At the r²SCAN+U+rVV10 level, thallium manganese vanadium chloride (Tl2MnVCl6) (Fm-3m, cubic) shows a largest local moment of 4.45 μB, a spontaneous magnetization of 0.38 T and a magnetic energy difference ΔE = E_other − EFM (lowest-energy other order) of 2 meV per magnetic atom.
At the r²SCAN+rVV10 level, sodium copper phosphide (Na3Cu3P2) (R-3m, rhombohedral) shows a ρ_calc of 3.71 g/cc, an energy relative to the most stable decomposition products of -8 meV/atom and a cohesive energy Ec of 3.24 eV/atom.